compound; symmetry; theory; result
YB3O6; Ibam; r2SCAN; "average net Bader charge per Y atom 2.36 e; average net Bader charge per B atom 2.44 e; average net Bader charge per O atom -1.61 e"
AlIrVTi; F-43m; r2SCAN; "average net Bader charge per Ti atom 1.36 e; average net Bader charge per V atom 0.55 e; average net Bader charge per Ir atom -3.52 e; average net Bader charge per Al atom 1.61 e"
Ca3Sr2Ba2; R-3m; r2SCAN; "average net Bader charge per Ba atom 0.43 e; average net Bader charge per Sr atom 0.83 e; average net Bader charge per Ca atom -0.82 e"
VPdK2Se4; Fddd; r2SCAN+rVV10; "average net Bader charge per K atom 0.83 e; average net Bader charge per Pd atom -0.05 e; average net Bader charge per V atom 1.38 e; average net Bader charge per Se atom -0.75 e"
Tl2TcF7; C2/c; r2SCAN; "average net Bader charge per Tl atom 0.92 e; average net Bader charge per Tc atom 2.67 e; average net Bader charge per F atom -0.65 e"
B2 ZnNd; -; r2SCAN; "average net Bader charge per Nd atom 1.12 e; average net Bader charge per Zn atom -1.12 e"
CoRb3F6; P-1; r2SCAN+U; "average net Bader charge per Rb atom 0.91 e; average net Bader charge per Co atom 1.99 e; average net Bader charge per F atom -0.79 e"
PuGd6O12; R-3; r2SCAN+U; "average net Bader charge per Gd atom 2.15 e; average net Bader charge per Pu atom 2.66 e; average net Bader charge per O atom -1.30 e"
SnAc3N; Pm-3m; r2SCAN+rVV10; "average net Bader charge per Ac atom 1.35 e; average net Bader charge per Sn atom -2.05 e; average net Bader charge per N atom -2.00 e"
Zn6Ag5; Immm; r2SCAN; "average net Bader charge per Ag atom -0.28 e; average net Bader charge per Zn atom 0.24 e"
VP4O12; P21; r2SCAN+U; "average net Bader charge per V atom 2.34 e; average net Bader charge per P atom 3.88 e; average net Bader charge per O atom -1.49 e"
Ga6PdY2; Fm-3m; r2SCAN; "average net Bader charge per Y atom 1.59 e; average net Bader charge per Pd atom -0.81 e; average net Bader charge per Ga atom -0.40 e"
AlZn6Ca2; P-3m1; r2SCAN; "average net Bader charge per Ca atom 1.34 e; average net Bader charge per Zn atom -0.47 e; average net Bader charge per Al atom 0.13 e"
KScPuCl6; P-31c; r2SCAN+U; "average net Bader charge per K atom 0.88 e; average net Bader charge per Sc atom 1.96 e; average net Bader charge per Pu atom 1.70 e; average net Bader charge per Cl atom -0.76 e"
Na2Cu2MnS4; C2/m; r2SCAN; "average net Bader charge per Na atom 0.87 e; average net Bader charge per Cu atom 0.53 e; average net Bader charge per Mn atom 1.33 e; average net Bader charge per S atom -1.03 e"
ZnMg2BaSi; I4mm; r2SCAN; "average net Bader charge per Ba atom 1.19 e; average net Bader charge per Mg atom 1.34 e; average net Bader charge per Zn atom -1.60 e; average net Bader charge per Si atom -2.27 e"
Ru6UP4; P-6m2; r2SCAN; "average net Bader charge per U atom 1.68 e; average net Bader charge per Ru atom -0.04 e; average net Bader charge per P atom -0.37 e"
C12H15N3S; P-1; r2SCAN+rVV10; "average net Bader charge per C atom 0.14 e; average net Bader charge per H atom 0.10 e; average net Bader charge per N atom -1.02 e; average net Bader charge per S atom -0.07 e"
Tl3La3HfSe8; R-3m; r2SCAN+rVV10; "average net Bader charge per Tl atom 0.58 e; average net Bader charge per La atom 1.83 e; average net Bader charge per Hf atom 2.12 e; average net Bader charge per Se atom -1.17 e"
Pt8La3Ge; R3m; r2SCAN; "average net Bader charge per La atom 1.64 e; average net Bader charge per Pt atom -0.64 e; average net Bader charge per Ge atom 0.21 e"
Cu6BaP2; P4/mmm; r2SCAN; "average net Bader charge per Ba atom 1.36 e; average net Bader charge per Cu atom 0.09 e; average net Bader charge per P atom -0.94 e"
SrPdGa; Pnma; r2SCAN; "average net Bader charge per Sr atom 1.32 e; average net Bader charge per Pd atom -1.13 e; average net Bader charge per Ga atom -0.19 e"
FeZnP2O7; P21/c; r2SCAN+U; "average net Bader charge per Zn atom 1.46 e; average net Bader charge per Fe atom 1.57 e; average net Bader charge per P atom 3.89 e; average net Bader charge per O atom -1.54 e"
YCa2SrS4; P2/m; r2SCAN; "average net Bader charge per Sr atom 1.45 e; average net Bader charge per Ca atom 1.48 e; average net Bader charge per Y atom 1.88 e; average net Bader charge per S atom -1.57 e"